When Rb2Ni3S4 in Fmmm is calculated with r2SCAN meta-GGA, the calculated energy gap is 1.0 eV.

When a (111) film of K2VBr6 (about 12 Å thick (on the ordered crystal's own axes)) is calculated with HSE06 hybrid DFT (remark: doubtful), the calculated energy gap is 1.7 eV.